(22-1)/(001)[1-10] asymmetric tilt CSL boundary (Σ = 3) in B1-phase TiN | PBEsol (remark: not checked against measurements) | grain boundary energy: 2.471 J m-2
Σ49 (9-14)[11-2] symmetric tilt grain boundary in bcc W | r2SCAN (remark: this method missed its lab check) | grain boundary energy: 3.019 J m-2 | areal excess volume: 0.33 angstrom
Σ43 (335)[1-10] symmetric tilt grain boundary in CsCl-type IrAl | r2SCAN (remark: not checked against measurements) | grain boundary energy: 1.488 J m-2 | areal excess volume: 0.36 angstrom
symmetric Σ59 [11-2] (7-13) tilt grain boundary of fcc-Cu | PBEsol (remark: the same calculation in r2SCAN missed its lab check) | grain boundary energy: 1.070 J m-2
Σ57 (558)[1-10] symmetric tilt grain boundary in bcc Ta | r2SCAN (remark: this method missed its lab check; may depend on the cell's size) | grain boundary energy: 1.055 J m-2 | areal excess volume: 0.06 angstrom
Σ21 (4-21)[11-2] symmetric tilt grain boundary in rock-salt TaC | PBEsol (remark: not checked against measurements) | grain boundary energy: 2.723 J m-2
Σ3 (112)[1-10] symmetric tilt grain boundary in CsCl-type NiAl | PBEsol (remark: not checked against measurements) | grain boundary energy: 0.405 J m-2
39° (2 -1 2)/(3 -7 14) asymmetric grain boundary in C11b MoSi2 | r2SCAN (remark: not checked against measurements; a lower structure may exist) | grain boundary energy: 2.39 J m-2
Σ17 (530)[001] symmetric tilt grain boundary in CsCl-type RuAl | PBEsol (remark: not checked against measurements; may depend on the cell's size) | grain boundary energy: 1.486 J m-2
(32-52) twin interface in hcp Zr | r2SCAN (remark: this method missed its lab check; may include another fault beside the boundary; a lower structure may exist; may depend on the cell's size) | grain boundary energy: 0.621 J m-2 | areal excess volume: 0.04 angstrom
the Σ33 (714)[11-2] symmetric tilt grain boundary in CsCl-type RhAl | r2SCAN (remark: not checked against measurements) | grain boundary energy: 1.673 J m-2 | areal excess volume: 0.46 angstrom
Σ3 [1-10] tilt ATGB in fcc Au with (11-1) and (-1-15) terminating planes | PBEsol (remark: the same calculation in r2SCAN missed its lab check; a lower structure may exist) | grain boundary energy: 0.415 J m-2
(212) twin grain boundary of β-Sn | PBEsol (remark: the same calculation in r2SCAN missed its lab check; may depend on the cell's size; the boundary is a wide layer) | grain boundary energy: 0.277 J m-2
Σ73 (981)[-111] symmetric tilt grain boundary in fcc Ir | r2SCAN (remark: this method missed its lab check; a lower structure may exist) | grain boundary energy: 1.535 J m-2 | areal excess volume: 0.29 angstrom
twin boundary on (11-23) in WC-type TaN | PBEsol (remark: not checked against measurements) | grain boundary energy: 2.996 J m-2
Σ39 (752)[-111] symmetric tilt grain boundary in diamond-cubic Si | HSE06 (remark: not checked against measurements) | grain boundary energy: 0.615 J m-2
asymmetric 45.0° grain boundary (4 -4 1)/(-1 -14 10) (Σ99) in bcc Mo | PBEsol (remark: not checked against measurements) | grain boundary energy: 2.17 J m-2
the (111)[1-10] symmetric tilt grain boundary in θ-CuAl2 | r2SCAN (remark: not checked against measurements; may include another fault beside the boundary; a lower structure may exist) | grain boundary energy: 0.449 J m-2 | areal excess volume: 0.04 angstrom
Σ19 (532)[-111] symmetric tilt grain boundary in diamond-cubic Ge | r2SCAN (remark: not checked against measurements; a lower structure may exist; may depend on the cell's size) | grain boundary energy: 0.744 J m-2 | volume expansion per unit grain boundary area: 0.23 angstrom
[1-10] Σ3 asymmetric tilt GB of face-centered cubic Rh, boundary plane (552)/(112) | r2SCAN (remark: this method missed its lab check) | grain boundary energy: 0.624 J m-2 | areal excess volume: 0.15 angstrom
(321) twin boundary in rutile TiO2 | PBEsol (remark: not checked against measurements; may depend on the cell's size; a lower structure may exist; the boundary is a wide layer) | grain boundary energy: 0.667 J m-2
asymmetric 27.8° grain boundary (2 -8 7)/(-10 4 1) (Σ13) in fcc Al | r2SCAN (remark: not checked against measurements; sensitive to the k-points) | grain boundary energy: 0.62 J m-2
Σ17 (410)[001] symmetric tilt grain boundary in fluorite NiSi2 | RPBE (remark: not checked against measurements; a lower structure may exist) | grain boundary energy: 0.923 J m-2
Σ11 (113)[1-10] symmetric tilt grain boundary in rock-salt HfN | RPBE (remark: not checked against measurements) | grain boundary energy: 1.394 J m-2